Calculated properties

Task: estimate the HSE result for an N vacancy near the Si3N4/polar-GaN interfaces (5.3 Å into the amorphous Si3N4 from interface 2, the N face, (000-1), of GaN against Si3N4, at a site bonded to 3 Si) (remark: one site in one model; shallow levels aren't counted; includes a wider rearrangement of the stack; the defect moves or rebonds away from this site).
Answer: stable charge with the Fermi level at the VBM of GaN 3 e and stable charge with the Fermi level at the CBM of GaN -1 e

Q: What does HISS give for an N vacancy near the interface of SiO2 on GaN(1-100) (3.4 Å into the GaN from interface 2, at a site bonded to 4 Ga) (remark: one site in one model; shallow levels aren't counted)?
A: The stable charge with the Fermi level at the VBM of GaN is 3 e and the stable charge with the Fermi level at the CBM of GaN is -1 e.

Q: What does HISS give for an N vacancy near the pseudomorphic Al0.25Ga0.75N/GaN(0001) interface (3.6 Å into the GaN from interface 2, the N face, (000-1), of GaN against Al0.25Ga0.75N, at a site bonded to 4 Ga) (remark: one site in one model; shallow levels aren't counted)?
A: The stable charge with the Fermi level at the VBM of GaN is 3 e and the stable charge with the Fermi level at the CBM of GaN is -1 e.

Q: What does TASK give for an N vacancy with added O near the interface of Al2O3 on GaN(0001) (1.5 Å into the GaN from interface 1, the Ga face, (0001), of GaN against Al2O3) (remark: one site in one model; shallow levels aren't counted)?
A: The stable charge with the Fermi level at the VBM of GaN is 1 e and the stable charge with the Fermi level at the CBM of GaN is -1 e.